β-Ga2O3 (C2/m), O vacancy complexed with a C-for-O substitution (V_O–C_O), on the O site with 3 Ga neighbours at a mean 1.91 Å and the O site with 4 Ga neighbours at a mean 2.01 Å, net spin 0 μB at charge 0 and 1 μB at charge -1 / DFT-HSE06 (remark: one charge is never the lowest (negative U); from an extrapolated curve; such values missed their lab check) / ΔE_rel at q = -1, initial geometry q = 0: 2.88 eV
bare monoclinic-phase HfO2 (001) substrate, surface Hf atom (bonded to 5 O and H, and to C of the adsorbate; 0.8 Å below the adsorbate-free surface's top heavy atom) beside intact adsorbed GaMe3, coverage 0.95 per nm² / HSE06 ΔSCF on r²SCAN+rVV10 geometries (remark: its lab check passed, but had no case like this; the surface is metastable, as it has a lower form; less sure for a transition metal in a compound) / ΔBE(Hf 4f7/2) vs. the substrate peak: 0.04 eV
indium gallium oxide (amorphous, 3 In per 1 Ga), O atom (bonded to 4 In; 2.89 Å from the defect) at interstitial H (charge -1; as H on metal; nearest metals In at 1.8 Å, In at 2.0 Å, Ga at 2.9 Å, In at 3.1 Å and In at 3.3 Å) / DFT-r2SCAN (remark: such values missed their lab check; a learned potential made the glass; usually not the lowest form at this charge; the sign means little, as η is near 1) / ¹⁷O quadrupole coupling constant (C_Q): -1.54 MHz / EFG tensor asymmetry: 0.98
inward diffusion of O at the Mo/Si-terminated tetragonal MoSi2(110) surface, the most weakly bound atom of an adsorbed layer of 5.6 O atoms/nm² (3 per cell), with the others left on the surface, from its most stable site up to 2.15 Å deep to that 2.15 to 4.3 Å deep / BEEF-vdW + harmonic transition-state theory on rescaled rev-vdW-DF2 geometries and vibrations (remark: not checked against measurements; metastable, as a structure with another adatom moved lies lower) / log10 k (k in s⁻¹) at 200 °C: -17.7 / log10 k (k in s⁻¹) at 300 °C: -12.3 / log10 k (k in s⁻¹) at 400 °C: -8.6